{"formula": "Ag₂GeTe₃", "sg": "Cc", "expt.": "Ag2GeTe3 (phase not stated): band gap 0.25 eV (electrical)", "xc": "HSE06 hybrid DFT", "calculated band gap Eg [eV]": 1.28}
{"formula": "NdCuS₂", "sg": "P2₁/c", "xc": "r2SCAN meta-GGA", "remark": "4f levels left out", "calculated band gap Eg [eV]": 1.38}
{"formula": "YbOs₂P₂", "sg": "P2₁/m", "xc": "r2SCAN meta-GGA", "calculated band gap Eg [eV]": 0.00}
{"formula": "Ti₂Mo₂N₅", "sg": "C2/m", "case": "spin polarization neglected", "xc": "r2SCAN meta-GGA", "calculated band gap Eg [eV]": 0.00}
{"formula": "CdZnIn₄Se₄S₄", "sg": "F4̄3m", "xc": "HSE06 hybrid DFT", "calculated band gap Eg [eV]": 1.72}
{"formula": "Ga₂SiSe₄", "sg": "I222", "xc": "HSE06 hybrid DFT", "calculated band gap Eg [eV]": 2.56}
{"formula": "SrCo7F16", "sg": "P1", "xc": "r2SCAN+U", "calculated band gap Eg [eV]": 3.93}
{"formula": "Ag₂SiS₃", "sg": "Cmc2₁", "xc": "HSE06 hybrid DFT", "calculated band gap Eg [eV]": 2.31}
{"formula": "Rb₂K₄Mg₃Si₃Te₆Se₆", "sg": "P4̄2₁m", "xc": "HSE06 hybrid DFT", "calculated band gap Eg [eV]": 2.24}
{"formula": "Rb6K12Tm6RhV11O48", "sg": "P31m", "xc": "HSE06 hybrid DFT", "remark": "4f levels left out", "calculated band gap Eg [eV]": 2.97}
{"formula": "W5MnC6", "sg": "P-62m", "xc": "r2SCAN meta-GGA", "calculated band gap Eg [eV]": 0.00}
{"formula": "Y₆PtCl₁₀", "sg": "P1̄", "case": "start: r²SCAN", "xc": "GW (G₀W₀@r2SCAN)", "calculated band gap Eg [eV]": 1.45}